A Ga atom (bonded to 4 O; 3.44 Å from the defect) at interstitial H (charge -1; as a hydroxyl; nearest metals Zn at 2.6 Å, In at 2.7 Å, Ga at 3.4 Å, Ga at 3.5 Å and Zn at 3.6 Å) in amorphous InGaZnO4 of low density (5.24 g/cm³) was studied in r2SCAN meta-GGA (remark: such values missed their lab check; a learned potential made the glass; metals trap two of the electrons, and in HSE06 such forms are almost never as stable as charge +1; includes a lasting rearrangement of the glass; the sign means little, as η is near 1), where its C_Q(⁷¹Ga) equals 17.8 MHz and its asymmetry parameter η of the electric field gradient tensor equals 0.97.
Within RPBE ΔSCF on r²SCAN+rVV10 geometries, a Cl atom (bonded to W, and to 3 Mo of the surface; one of 2 alike) of intact adsorbed WCl5 on clean Mo(110) surface (coverage 0.89 per nm²) (remark: its lab check passed, but had no case like this; at best metastable, as a reacted form is lower) is found to have an EB(Cl 2p3/2) (EF = 0, calibrated to one experimental line) of 199.53 eV.
A gallium atom occupying a nickel lattice site (Ga_Ni) in cubic NiSi2 in #225 was studied in r2SCAN meta-GGA, where its Ga Bader charge equals 0.05 e, its Ga site moment, m(Ga) equals 0 μ_B and its closest Ga-Si contact equals 2.48 angstrom.
Within RPBE//rev-vdW-DF2, the reaction Ni(tmeda)Cl2* + AlH(CH3)2* → Ni(tmeda)Cl* + AlH(CH3)2Cl* on Al-terminated NiAl(100) (tmeda: tetramethylethylenediamine) (remark: this method puts whole depositions too far uphill; a bond is so stretched that an adsorbate may be little more than its pieces) is found to have a reaction energy at infinite separation of the adsorbed species of -0.17 eV.
the gas-phase dissociation Ru(acac)2(cod) → Ru(acac)2 + cod (acac: acetylacetonato, cod: 1,5-cyclooctadiene) was studied in r²SCAN-D4//ωB97X-D3(BJ) (remark: not checked against measurements), where its BDE(0 K) equals 2.43 eV.
An ordered monolayer of the amine C12H27N (R-NH2 → RNH2*, R = dodecyl) on bare Au(111) (4.58 molecules per nm², 1 per cell) was studied in r²SCAN+rVV10 on rev-vdW-DF2 geometries (remark: this kind of calculation missed its lab check; such changes were mostly too negative; without the herringbone reconstruction), where its work function shift ΔΦ on coating equals -2.77 eV.
the first transition state in the aqueous cleavage of the Hf-N bond of Hf(NH2)3-NHHf(NH2)3 (a cluster model of a nitrogen-rich nitride of Hf) by H2O2 (keeping its O-O bond) (3 further explicit waters, etchant at 1 mol/L, a path on which the metal first binds the new group; at this point: Hf-O forms) was studied in B3LYP-D4/C-PCM, where its magnitude of the unstable-mode frequency equals 88 cm^-1.
The sulfur–sulfur complex (S_Si–S_Si) in diamond cubic Si (net spin 0 μB at charge +2 and 1 μB at charge +1) was studied in HSE06 hybrid DFT, where its (2+/+) double donor level above the valence band equals 0.79 eV and its (2+/+) double donor level below the conduction band equals 0.35 eV.
The recoil ejection of Cl from the surface of hydroxylated monoclinic HfO2(001), with 7.6 bridging OH per nm², then modified (added HCl: 0.9 per nm²) (kick along the outward normal to the Cl atom, which has 1 Cl-Hf bond to the surface and is outermost, 1.06 nm² cell at 0 K) was studied in r2SCAN meta-GGA (remark: not checked against measurements), where its unrelaxed removal energy of neutral Cl (all atoms fixed) equals 5.66 eV.
Within harmonic transition-state theory on r²SCAN+rVV10//rev-vdW-DF2, the reaction Hf(N(CH3)2)2(NH2)(Cp)* → Hf(N(CH3)2)2Cp(NH)* + H* on Hf/N-terminated HfN(100) (remark: the same calculation in rev-vdW-DF2 missed its lab check on barriers; the barrier may be too low, as DFT didn't follow the whole path) is found to have a log10(k1/s⁻¹), forward step, T = 200 °C of 5.3, a log10(k1/s⁻¹), forward step, T = 300 °C of 6.7, a log10(k1/s⁻¹), forward step, T = 400 °C of 7.7 and a log10 of the reverse reaction rate per site in s⁻¹ at unit coverages and 300 °C of -1.9.
Within GGA-PBEsol, Fe5 cluster adsorbed on monolayer MoSe2 (lowest form found, unreacted with the surface) (remark: the same calculation in r2SCAN+rVV10 missed its lab check; rests on an intact structure that is metastable against reacting with the surface; the flat form isn't level) is found to have an E_detach (one atom to an isolated adatom) of 1.06 eV and an energy cost of dividing into two surface-bound clusters with 3 and 2 atoms of 2.74 eV.
Within r²SCAN+rVV10, the band of the O-H stretch of weakly hydrogen-bonded OH bonded to Si (the lower in wavenumber of 2 such; one mode per cell) at the reacting site before the step Al-O-H* + HfCl4 → Al-O-HfCl3* + HCl (earlier: AlMe3 monomer binds at O-H and loses Me as CH4, then H2O replaces the grafted group's Me with OH, releasing CH4 (twice)) on OH-terminated α-cristobalite SiO2(101) with 4.9 single Si-OH groups per nm² (1.6 nm² cell) (remark: such values missed their lab check in r2SCAN+rVV10) is found to have a harmonic frequency ω of 3705 cm^-1 and a harmonic frequency of the deuterated isotopologue (D replacing H) of 2699 cm^-1.
the aqueous cleavage of the Si-O bond of SiF-O at a corner of the cube Si8O12, whose other corners bear H (a cluster model of SiO2) by HF (3 further explicit waters, etchant at 1 mol/L, associative path) was studied in ωB97M-V/SMD//B3LYP-D4 (remark: this method missed its lab check), where its Gibbs free energy of the reactant complex relative to the separated reactants at 25 °C equals 30.3 kJ/mol, its Gibbs free energy of the first transition state (Si-F bond formation and 2 H transfers) relative to the separated reactants at 25 °C equals 64.3 kJ/mol, its G_rel of the 1st intermediate (adduct, T = 25 °C, referenced to separated reactants) equals 41.8 kJ/mol, its ΔG of TS2 vs. separated reactants (H transfer, 25 °C) equals 51.9 kJ/mol, its Gibbs energy ΔG of the 2nd intermediate (addition complex) relative to the infinitely separated reactants at 25 °C equals 51.4 kJ/mol and its Gibbs free energy change from the isolated reactants to transition state 3 (silicon–oxygen bond scission) at 25 °C equals 53.0 kJ/mol.
Within transition-state theory on rev-vdW-DF2 with r²SCAN+rVV10's prefactor, a single Hf adatom on bare ZrN(100) (remark: the same calculation in r2SCAN+rVV10 missed its lab check on barriers; the program warned about an electronic state) is found to have a surface-diffusion hop rate per path, lowest-barrier direction, 25 °C of 0.052 s⁻¹, a surface-diffusion hop rate per path, lowest-barrier direction, 100 °C of 26 s⁻¹, a surface-diffusion hop rate per path, lowest-barrier direction, 250 °C of 32000 s⁻¹ and a surface-diffusion hop rate per path, lowest-barrier direction, 400 °C of 1.6e+06 s⁻¹.
P on Si's site in ZrSiO4 in I41/amd (charge +1, D2d symmetry) was studied in r2SCAN meta-GGA, where its mean separation of the defect's phosphorus atom from 4 neighbouring oxygen atoms equals 1.539 angstrom and its net μ_spin equals 0 μ_B.
the reaction N2H4* → NH2NH* + H* on Ir(211) precovered with 9.1 NH per nm² (1.09 nm² cell) was studied in harmonic transition-state theory on rev-vdW-DF2 (remark: this method missed its lab check on clean surfaces' barriers; the layer rearranges into a higher form than its reference, and a lower one may exist), where its log10(k1/s⁻¹), forward step, T = 200 °C equals 1.6, its log10(k1/s⁻¹), forward step, T = 300 °C equals 3.8, its log10(k1/s⁻¹), forward step, T = 400 °C equals 5.3 and its log10 of the reverse reaction rate per site in s⁻¹ at unit coverages and 300 °C equals 6.0.